With r²SCAN on HSE06 geometries, we obtain for the (As_Si + S_O) complex in α-quartz SiO2 (space group P3221, no. 154) (q = 0, S = 1/2, approximately C1 symmetry) a net spin on all the As atoms of 0.27 electrons, a net spin on all the O atoms of 0.28 electrons, a net spin on all the S atoms of 0.43 electrons and a net spin on all the Si atoms of 0.01 electrons.

With RPBE on r²SCAN+rVV10 geometries, we obtain for a shorted capacitor of polar (Pca21) Hf0.5Zr0.5O2 (001) between W(110) electrodes (8 cation planes thick, ordered alloy, bcc W strained to fit the film, abrupt single-domain model, polarization counted from cubic fluorite, with Sc in place of all the outermost cations and 1/2 O removed for each outermost cation at its top interface, polarized away from the top interface) (remark: not checked against measurements) a shift of the top interface's electron barrier from the stoichiometric interface's of 0.80 eV.

With DFT (r2SCAN), we obtain for an O atom (bonded to 3 In and 1 Ga; 2.71 Å from the defect) at an O vacancy (charge +2; the missing O was bonded to 3 In and 1 Zn; nearest metals In at 2.2 Å, In at 2.4 Å, In at 2.4 Å, Zn at 2.9 Å and Ga at 3.5 Å) in amorphous phase of In-Ga-Zn-O with 2:1:1 cation stoichiometry (remark: not checked against measurements; a learned potential made the glass; includes a lasting rearrangement of the glass; without the cell's charged background, about 0.2 eV higher per unit of positive charge; with the core hole its sign may differ) an initial-state O 1s binding-energy shift (relative to its element's mean in the defect-free film) of 0.42 eV and an initial-state O 1s binding-energy shift (relative to the same atom without the defect) of 0.22 eV.

With r²SCAN molecular dynamics, we obtain for one impact of a neutral 50 eV Ar atom on CH3-passivated Si(111) surface with every top Si atom bonded to one CH3 (θ_i = 0°, aimed at a spot 0.1 Å from the highest-lying Si atom, trajectory line 0.96 Å from H lying 2.3 Å above the top and 0.99 Å from H lying 2.3 Å above the top, T = 0 K, depth counted down from the host's highest atom, negative above it) (remark: one trajectory, not a mean) a distance from the projectile to its nearest atom (at 28 fs) of 1.37 Å, a distance from the projectile to its nearest atom (at 40.7 fs) of 2.57 Å, a distance from the projectile to its nearest atom (at 73.4 fs) of 2.32 Å, a distance from the projectile to its nearest atom (at 143.6 fs) of 2.92 Å, a distance from the projectile to its nearest atom (at 224.1 fs) of 3.08 Å and a distance from the projectile to its nearest atom (at 304.7 fs) of 3.13 Å.

With CCSD(T)//ωB97X-D3(BJ), we obtain for gaseous SiF4(NHMe2) (name: (dimethylamine)tetrafluorosilicon) (remark: not checked against measurements) a vertical ionization energy of 11.93 eV and an adiabatic ionization energy (the cation is in loosely held pieces) of 8.58 eV.

Calculations on non-polar orthorhombic (Pbcn) HfO2 with Lu on 6.25% of the cation sites and compensating vacancies on 1.56% of the O sites (clamped to the polar phase's (001) plane at -2% biaxial strain, in its own lowest orientation, one quasi-random Hf30Lu2O63 cell) with DFT-PBEsol (remark: not checked against measurements) yield an energy relative to the polar Pca21 film of 50.1 meV per formula unit.

With DFT (r2SCAN), we obtain for CuBe (space group Pm-3m) (in shear on (110) along [1-11], other stresses relaxed) a distance between the Cu-Cu neighbours that the load stretches most (at 14% shear strain) of 2.941 Å, a distance between the Cu-Cu neighbours that the load stretches most (at 17.5% shear strain) of 3.015 Å and a distance between the Cu-Cu neighbours that the load stretches most (at 19.2% shear strain) of 3.049 Å.

With RPBE on rescaled r²SCAN geometries, we obtain for one Br atom captured by the Al monovacancy in OsAl (space group Pm-3m, no. 221) (Br adjacent to 8 Os and 6 Al) (remark: not checked against measurements; the small cell strains the interstitial, raising its energy; the lone vacancy reconstructs, with one Os atom moved from its own site to a site of Al) a binding energy of interstitial Br to the vacancy (positive if they attract, without zero-point energy) of 5.63 eV and a binding energy of interstitial Br to the vacancy (positive if they attract, with zero-point energy from r2SCAN) of 5.66 eV.

Calculations on an O atom (in a molecule with no bond to the surface; bonded to 3 H; donating 3 H bonds to O) of intact adsorbed H2O on AlN(0001) with 0.75 ML OH and 0.25 ML H2O together capping every top Al atom (surface coverage 1.00 nm⁻²) with r²SCAN ΔSCF on r²SCAN+rVV10 geometries (remark: its lab check passed, but had no case like this; the slab has an unscreened polarization field; the surface is metastable, as it has a lower form; the slab's own field lowers the top's lines by roughly 0.55 eV against the substrate's) yield a core-level O 1s binding energy (from the vacuum level of the adsorbate-free surface, calibrated to one measured line) of 538.15 eV.

With r²SCAN-D4//ωB97X-D3(BJ), we obtain for Ga(CH3)3 + HBr → Ga(CH3)2Br + CH4 (gas-phase protonolysis) a reaction enthalpy at 298 K of -165.8 kJ/mol.

Calculations on a free-standing 1.24 nm thick (10-10) film of Ta2N (space group P-3m1) (14 atomic layers, both faces Ta-terminated and cut 0.89 Å above the next Ta layer, 300 K, current along [0001]) with PBEsol on rescaled r²SCAN geometries (remark: not checked against measurements; functionals differ widely on its moments) yield a ballistic conductance per width (Fermi level shifted by -0.2 eV) of 9.31 G₀/nm, a ballistic conductance per width (Fermi level shifted by -0.1 eV) of 10.3 G₀/nm, a ballistic conductance per width (Fermi level shifted by +0.1 eV) of 11.4 G₀/nm and a ballistic conductance per width (Fermi level shifted by +0.2 eV) of 10.6 G₀/nm.

With r²SCAN+rVV10, we obtain for HfO2:(Al,Ta) in the polar Pca2₁ phase, on 6.25% and 6.25% of cation sites respectively (Hf28Al2Ta2O64 SQS supercell, one configuration, matched to the polar phase's (001) plane at +2% biaxial strain, own lowest-energy orientation) (remark: not checked against measurements) an energy relative to the monoclinic film of 59.6 meV per formula unit.

With r²SCAN+rVV10, we obtain for H2O2 adsorbed on GaN(0001), with OH on three in four of the top Ga atoms and H2O on the rest (coverage 0.95 per nm², reacted: split into O2H (on Ga) and H (on O), 1 O-H bond opened) (remark: not checked against measurements; the slab has an unscreened polarization field; the surface is metastable, as it has a lower form; other products may be lower) a reactive adsorption energy from the gas (negative if exothermic) of -1.04 eV.

With r²SCAN ΔSCF on r²SCAN+rVV10 geometries, we obtain for a surface O atom (bonded to 2 Sn, and to Ga of the adsorbate; 0.7 Å below the adsorbate-free surface's top heavy atom) beside the adsorbed product of the step O-H* + GaMe3 → O-GaMe2* + CH4 on hydroxylated rutile SnO2(110), 4.7 OH_t and 4.7 OH_b per nm² (surface coverage 0.78 nm⁻²) (remark: its lab check passed, but had no case like this; the product may have lower forms) a core-level O 1s binding energy (from the vacuum level of the adsorbate-free surface, calibrated to one measured line) of 536.02 eV, a core-level O 1s binding-energy shift (relative to the substrate's own line) of 0.02 eV, an initial-state part of the O 1s shift (relative to the substrate's own line) of -0.11 eV and a final-state (screening) part of the O 1s shift (relative to the substrate's own line) of 0.13 eV.

Calculations on a surface Si atom (bonded to 3 N, and to C of the adsorbate; 0.3 Å above the adsorbate-free surface's top heavy atom) beside reacted aniline (split into C6H6N (on Si) and H (on N)) on clean β-Si3N4(10-10) slab (surface coverage 0.76 nm⁻²) with r²SCAN+rVV10 (remark: other products may be lower) yield a shortest bond length Si-N of 1.67 Å, a longest bond length Si-N of 1.71 Å and a bond length Si-C (to the adsorbate) of 2.15 Å.

With LAK ΔSCF on r²SCAN geometries, we obtain for a random atom in amorphous phase of In-Ga-Zn-O with 4:1:1 cation stoichiometry (pristine structure) (remark: not checked against measurements; a learned potential made the glass) a core-level O 1s binding-energy shift (relative to its element's mean in the defect-free film, mean over the 3 sites where it's bonded to 2 In and 2 Zn) of 0.07 eV, a core-level O 1s binding-energy shift (relative to its element's mean in the defect-free film, mean over the 6 sites where it's bonded to 3 In) of -0.38 eV, a core-level O 1s binding-energy shift (relative to its element's mean in the defect-free film, mean over the 4 sites where it's bonded to 3 In and 1 Ga) of 0.38 eV, a core-level O 1s binding-energy shift (relative to its element's mean in the defect-free film, mean over the 12 sites where it's bonded to 3 In and 1 Zn) of -0.13 eV, a core-level O 1s binding-energy shift (relative to its element's mean in the defect-free film, mean over the 8 sites where it's bonded to 4 In) of -0.10 eV and a core-level O 1s binding-energy shift (relative to its element's mean in the defect-free film, mean over the 3 sites where it's bonded to 1 In, 1 Ga and 1 Zn) of 0.40 eV.

Calculations on S randomly substituted for Al in CuAl2 (space group I4/mcm, no. 140) (6.2 defects per 100 lattice sites, i.e. 9% of the Al sublattice) with r²SCAN on PBEsol geometries (remark: many defects may have changed form on relaxing) yield a rough share of the projected density of states at the Fermi level (on Cu) of 53 %, a rough share of the projected density of states at the Fermi level (on Al) of 40 % and a rough share of the projected density of states at the Fermi level (on S) of 7 %.

With PBEsol on r²SCAN geometries, we obtain for vanadium on the Mo site in MoC (space group P-6m2, no. 187) (remark: not checked against measurements) a solution energy (against bulk V and bulk Mo) of 0.12 eV.

With r²SCAN+rVV10 with HSE06 band edges, we obtain for a Re_Zn center in ordered Mg0.5Zn0.5Se (space group P-4m2, no. 115) (ordered alloy, Δμ_Re = 0 eV and Δμ_Zn = 0 eV relative to the elemental phases) (remark: not checked against measurements) a formation energy with Fermi level at valence band top (charge +2) of 2.36 eV, a formation energy with Fermi level at valence band top (charge +1) of 3.28 eV, a formation energy with Fermi level at valence band top (charge -1) of 7.84 eV, a formation energy with Fermi level at valence band top (charge -2) of 11.34 eV and a formation energy with Fermi level in mid gap of 4.75 eV.

With r²SCAN+rVV10, we obtain for one CO2 molecule in borosilicate glass with an atomic ratio B:Si = 4:15 (modeled as Si30B8O72) (at one cell's bottleneck, in a ring of 6 Si, 2 B and 8 O atoms, centred 1.98 Å from the nearest atom of the undisturbed glass, closest contact C to O 2.32 Å, at the transition state) (remark: the glass is a bond-switching model) a harmonic wavenumber of the guest with the glass held still (7th highest mode) of 190 cm-1 and a harmonic wavenumber of the guest with the glass held still (8th highest mode) of 130 cm-1.

With r²SCAN+rVV10, we obtain for layered La-doped Pca2₁ HfO2, La on 12.5% of cation sites filling adjacent cation planes ⊥ b in turn, with compensating vacancies on 3.12% of O sites (no applied stress, Hf28La4O62 model cell, single-domain crystal, axis convention: 1 the longest axis, 3 parallel to P on the fluorite-referenced branch) (remark: not checked against measurements) an elastic constant C11 of 340 GPa, an elastic constant C22 of 353 GPa, an elastic constant C33 of 360 GPa, an elastic constant C23 of 123 GPa, an elastic constant C13 of 112 GPa and an elastic constant C12 of 136 GPa.

Calculations on Ru(C2H5)Cp(CO)2* → Ru(CH3CH)Cp(CO)2* + H* on Ru(0001) precovered with 7.5 CO per nm² (1.59 nm² surface supercell) with r²SCAN+rVV10//rev-vdW-DF2 (remark: the same calculation in rev-vdW-DF2 missed its lab check on clean surfaces' barriers) yield an activation barrier from the adsorbed reactant of 0.33 eV, an energy of the transition state relative to the gas-phase reactant of -2.60 eV and an energy of the transition state less that on the clean surface, both relative to the gas of 0.46 eV.

With hybrid DFT (HSE06), we obtain for interstitial O in amorphous In-Ga-Zn-O with an In:Ga:Zn atomic ratio of 1:3:6 (where at net charge 0 the defect is a peroxide dumbbell, its two O ends bound to Zn at 1.92/1.95/2.24 Å and 1.98/2.10 Å respectively) (remark: a learned potential made the glass; not checked against measurements, and a related check on crystals missed; the RPA puts such levels lower in energy; one site in one model; includes a lasting rearrangement of the glass) a transition level below conduction band (0/-2) of 1.44 eV.

With DFT (r2SCAN), we obtain for an added boron atom in amorphous Al60Ti40 (in one cell, at the most stable site, with nearby atoms Al 2.19, Al 2.22, Al 2.25, Al 2.32, Ti 2.35, Ti 2.41, Ti 2.44, Ti 2.64 Å away) (remark: a learned potential made the glass) a Bader charge of B of -3.01 e, a rough partial volume of B of 0.3 Å³, a change in the cell's magnetic moment on adding B of -0.72 μB and a largest displacement of a host atom (one of Al) of 0.47 Å.

With r²SCAN + harmonic transition-state theory, we obtain for S diffusing interstitially in Mo3Si (space group Pm-3n, no. 223) (H2S/H2 atmosphere at 1 bar per gas, treated as a dilute solid solution with no compound precipitation) (remark: not checked against measurements) a log10 of the permeability in atoms/(m s) (100 °C) of -65.1, a log10 of the permeability in atoms/(m s) (400 °C) of -27.0 and a log10 of the permeability in atoms/(m s) (800 °C) of -9.3.

With CCSD(T) with measured sublimation enthalpies and rev-vdW-DF2's formation energy of the solid, we obtain for the reaction 6 Al(CH3CH(CH2)CH3)3(g) + 1/2 [ScI3]2(g) → Al3Sc(s) + 3 Al(CH3CH(CH2)CH3)2I(g) + 12 CH3C(CH2)CH3(g) + 6 H2(g) a reaction enthalpy at 298 K of 7.31 eV.

With hybrid DFT (HSE06), we obtain for substitutional N on an O site near the amorphous Al2O3/amorphous InGaZnO4 interface (within a-Al2O3, 1.4 Å beyond interface 2, first shell of 3 Al) (remark: one site in one model) a net spin moment (charge state +5) of 0.00 μB, a length of the N atom's shortest bond, to O (charge state +5) of 1.188 Å and an intrinsic atomic orbital (IAO) charge of the N atom (charge state +5) of 0.39 e.

With r²SCAN+rVV10, we obtain for XeF2/β-Ga2O3(010) (clean surface) (coverage 0.73 per nm², reacted: split into Xe (unbound) and 2 × F (on Ga), 2 Xe-F bonds opened) (remark: not checked against measurements; the surface is metastable, as it has a lower form; other products may be lower) a reactive adsorption energy from the gas (negative if exothermic) of -4.62 eV.

Calculations on W on Mg's site in Mg3CdTe4 (space group P-43m) (an ordered alloy, in the growth that favours it most, with chemical potentials relative to the elements of 0 eV for W and -1.89 eV for Mg) with r²SCAN+rVV10 with HSE06 band edges (remark: an unsure finite-size correction; not checked against measurements) yield a formation energy with Fermi level at valence band top (charge +4) of 1.96 eV and a formation energy with Fermi level at valence band top (charge +3) of 1.39 eV.

With LC-ωPBE-D3(BJ)/SMD//B3LYP-D4, we obtain for Si–N bond cleavage by aqueous HF2⁻ in the silicon nitride cluster model SiF3-NHSiH3 (1 additional explicit water molecule(s), 1 M etchant, competing associative route other than the lowest path found) (remark: this method missed its lab check; rough, as a constrained structure stands in for a saddle; the vibrations don't confirm a saddle; with so few waters the barrier may be far off; ωB97M-V's Si-N barriers are far below those from measured etch rates) a Gibbs energy barrier at 25 °C (largest rise from the reactants or any minimum reached first) of 41.8 kJ/mol.

With r²SCAN+rVV10, we obtain for the band of the bend of OH bonded to two Zr (the 2nd highest in wavenumber of 4 such; 4 modes per cell) on hydroxylated monoclinic ZrO2(001), with 7.5 bridging OH per nm² (1.1 nm² cell) (remark: not checked against measurements) an infrared intensity (per cell, field normal to the surface) of 79 km/mol.

With DFT (r2SCAN), we obtain for Sn migration by the interstitial mechanism in alpha-quartz GeO2 (space group P3121) (path: the lowest for long-range travel along one line, charge +2) (remark: not checked against measurements) a migration barrier of 0.19 eV, a migration volume (positive if pressure raises the barrier) of -1.0 Å³, a slope of the migration barrier with tensile biaxial strain in the (001) plane of 2 meV/%, a slope of the migration barrier with tensile strain under uniaxial stress along [100] (minimum over orientations) of -74 meV/% and a slope of the migration barrier with tensile strain under uniaxial stress along [100] (maximum over orientations) of 44 meV/%.